Calculated properties

gas-phase dissociative ionization e⁻ + CrCp(CO)(NO) → Cr(CO)(NO) + Cp⁺ + 2 e⁻ / B2GP-PLYP-D3(BJ)//ωB97X-D3(BJ) (remark: not checked against measurements) / thermochemical onset at 0 K: 11.68 eV
gas-phase ion-pair formation e⁻ + W(CO)5(py) → W(CO)4(py)⁻ + CO⁺ + e⁻, py: pyridine / B2GP-PLYP-D3(BJ)//ωB97X-D3(BJ) (remark: not checked against measurements) / thermochemical onset at 0 K: 14.42 eV
gas-phase dissociative ionization e⁻ + SbMe2(NiPr2) → SbMe2⁺ + NiPr2 + 2 e⁻ / B2GP-PLYP-D3(BJ)//ωB97X-D3(BJ) (remark: not checked against measurements) / thermochemical onset at 0 K: 9.70 eV
gas-phase dissociative ionization e⁻ + Ge(OMe)4 → Ge(OMe)3 + OCH3⁺ (rearranged) + 2 e⁻ / CCSD(T)//ωB97X-D3(BJ) (remark: not checked against measurements) / thermochemical onset at 0 K: 11.21 eV
gas-phase dissociative electron attachment e⁻ + Ni(vtms)(CO)3 → Ni(vtms)(CO)2⁻ + CO, vtms: vinyltrimethylsilane / B2GP-PLYP-D3(BJ)//ωB97X-D3(BJ) (remark: not checked against measurements; the double hybrid and the other functionals disagree) / thermochemical onset at 0 K: 0.96 eV
the gas-phase ion-pair formation e⁻ + PtHMe(cod) → PtHMe⁻ + cod⁺ + e⁻, cod: 1,5-cyclooctadiene / r²SCAN-D4//ωB97X-D3(BJ) (remark: not checked against measurements) / thermochemical onset at 0 K: 10.08 eV
the gas-phase ion-pair formation e⁻ + WO(NMe2) → WO⁻ + NMe2⁺ (rearranged) + e⁻ / ωB97M-V//ωB97X-D3(BJ) (remark: not checked against measurements) / thermochemical onset at 0 K: 8.19 eV
gas-phase dissociative electron attachment e⁻ + SeCl(OSiMe3) → SeCl⁻ + OSiMe3 / CCSD(T)//ωB97X-D3(BJ) (remark: not checked against measurements) / thermochemical onset at 0 K: 0.50 eV
the gas-phase dissociative ionization e⁻ + SbCl2(NHtBu) → SbCl(NHtBu)⁺ + Cl + 2 e⁻ / r²SCAN-D4//ωB97X-D3(BJ) (remark: not checked against measurements) / thermochemical onset at 0 K: 10.23 eV
gas-phase ion-pair formation e⁻ + As(OH)(OiPr)2 → As(OiPr)2⁺ + OH⁻ + e⁻ / PBE0-D3(BJ)//ωB97X-D3(BJ) (remark: not checked against measurements) / thermochemical onset at 0 K: 8.79 eV
the gas-phase ion-pair formation e⁻ + InCl2(hmds) → InCl(hmds)⁺ + Cl⁻ + e⁻, hmds: bis(trimethylsilyl)amido / r²SCAN-D4//ωB97X-D3(BJ) (remark: not checked against measurements) / thermochemical onset at 0 K: 6.90 eV
dissociative (e,2e) reaction of gas-phase SeH(NiPr<sub>2</sub>) leading to neutral SeH and structurally rearranged NiPr<sub>2</sub>⁺ / B2GP-PLYP-D3(BJ)//ωB97X-D3(BJ) (remark: not checked against measurements) / thermochemical onset at 0 K: 6.51 eV
gas-phase dissociative electron attachment e⁻ + SbMe2Ph → SbMe2⁻ + Ph / PBE0-D3(BJ)//ωB97X-D3(BJ) (remark: not checked against measurements) / thermochemical onset at 0 K: 2.10 eV
the gas-phase dissociative ionization e⁻ + ScCl3(NMe3) → ScCl2(NMe3) + Cl⁺ + 2 e⁻ / PBE0-D3(BJ)//ωB97X-D3(BJ) (remark: not checked against measurements) / thermochemical onset at 0 K: 18.31 eV
gas-phase dissociative ionization e⁻ + Co(vtms)(CO)2(NO) → Co(vtms)(CO)2 + NO⁺ + 2 e⁻, vtms: vinyltrimethylsilane / r²SCAN-D4//ωB97X-D3(BJ) (remark: not checked against measurements) / thermochemical onset at 0 K: 11.63 eV
gas-phase dissociative ionization e⁻ + Ni(EtCp)H → NiH + EtCp⁺ + 2 e⁻ / CCSD(T)//ωB97X-D3(BJ) (remark: not checked against measurements; a ground state's spin is unsure) / thermochemical onset at 0 K: 11.16 eV
the gas-phase dissociative ionization e⁻ + Cr(CO)4(N2) → Cr(CO)4⁺ + N2 + 2 e⁻ / PBE0-D3(BJ)//ωB97X-D3(BJ) (remark: a ground state's spin is unsure) / thermochemical onset at 0 K: 7.86 eV
the gas-phase ion-pair formation e⁻ + Cr(CO)4(NH3) → Cr(CO)3(NH3)⁻ + CO⁺ + e⁻ / r²SCAN-D4//ωB97X-D3(BJ) (remark: not checked against measurements; the double hybrid and the other functionals disagree) / thermochemical onset at 0 K: 14.70 eV
the gas-phase ion-pair formation e⁻ + TiCl3(NCO) → TiCl3⁺ + NCO⁻ + e⁻ / CCSD(T)//ωB97X-D3(BJ) (remark: not checked against measurements; some of this molecule's thresholds have a large triples correction) / thermochemical onset at 0 K: 9.47 eV
the gas-phase dissociative electron attachment e⁻ + Mn(SiH3)(CO)4 → Mn(CO)4⁻ + SiH3 / ωB97M-V//ωB97X-D3(BJ) (remark: not checked against measurements; far from the other functionals) / thermochemical onset at 0 K: 0.71 eV
dissociative electron capture by gaseous SbH<sub>2</sub>(NiPr<sub>2</sub>) to form the SbH<sub>2</sub>⁻ anion and neutral NiPr<sub>2</sub> / B2GP-PLYP-D3(BJ)//ωB97X-D3(BJ) (remark: not checked against measurements) / thermochemical onset at 0 K: 0.76 eV
gas-phase dissociative electron attachment e⁻ + Ni(OH)(dmamp) → Ni(dmamp)⁻ + OH, dmamp: 1-dimethylamino-2-methyl-2-propoxo / PBE0-D3(BJ)//ωB97X-D3(BJ) (remark: not checked against measurements; a ground state's spin is unsure) / thermochemical onset at 0 K: 3.76 eV
gas-phase dissociative ionization e⁻ + La(NEtMe)2(OH) → La(NEtMe)(OH)⁺ + NEtMe + 2 e⁻ / r²SCAN-D4//ωB97X-D3(BJ) (remark: not checked against measurements) / thermochemical onset at 0 K: 7.78 eV
the gas-phase dissociative ionization e⁻ + SbCl2(SMe) → SbCl2 + SMe⁺ (rearranged) + 2 e⁻ / B2GP-PLYP-D3(BJ)//ωB97X-D3(BJ) (remark: not checked against measurements) / thermochemical onset at 0 K: 10.44 eV